Computed values

| Formula | Case | Theory | Remark | Adsorption energy difference from the bare surface (positive if weaker) [eV] |
|---|---|---|---|---|
| CO-precovered Ru(0001) (7.9 CO per nm²) with adsorbed Ru(CO)4 | A = 1.02 nm² | RPBE//rev-vdW-DF2 | the same calculation in rev-vdW-DF2 missed its lab check on clean surfaces; a ligand is bound by another atom than usual; an adsorbed state may be short-lived; it may split as it lands | 1.79 |
| Ir(hfac)(CO)2 adsorbed on Ir(211) precovered with 5.5 CH3 per nm² | 1.82 nm² cell, hfac: hexafluoroacetylacetonate | RPBE//rev-vdW-DF2 | the same calculation in rev-vdW-DF2 missed its lab check on clean surfaces; an adsorbed state may be short-lived | 2.59 |
| SiH2I2 adsorbate on Si-terminated Mo3Si(110) bearing 5.9 I atoms nm⁻² | A = 1.35 nm² | rev-vdW-DF2 | this method missed its lab check on clean surfaces; an adsorbed state may be short-lived; it may split as it lands; it binds differently on the clean surface | 1.48 |
| H2 adsorbed on Mo(321) precovered with 2.7 CH2CHCH2 per nm² | 1.11 nm² cell | r2SCAN+rVV10//rev-vdW-DF2 | the same calculation in rev-vdW-DF2 missed its lab check on clean surfaces; it may split as it lands | 0.28 |
| Ni(CO)4 adsorbate on the NiAl(110) slab with mixed Al–Ni termination and a pre-existing adlayer of 3.2 CH3 units per nm² | A = 0.94 nm² | rev-vdW-DF2 | this method missed its lab check on clean surfaces; it may split as it lands | -0.12 |
| Rh(C2H4)2(acac) adsorbate on Rh(111) in the presence of 15.9 pre-adsorbed Zn atoms per nm² | 1.57 nm² cell, acac: acetylacetonate | rev-vdW-DF2 | this method missed its lab check on clean surfaces; it may split as it lands; it binds differently on the clean surface | 1.67 |
| SiH3N(CH3)2 adsorbate on the NiSi(111) slab with mixed Ni–Si termination and a pre-existing adlayer of 8.6 CO units per nm² | A = 1.16 nm² | rev-vdW-DF2 | this method missed its lab check on clean surfaces; the surface itself rearranges; an adsorbed state may be short-lived; it may split as it lands; it binds differently on the clean surface | 0.75 |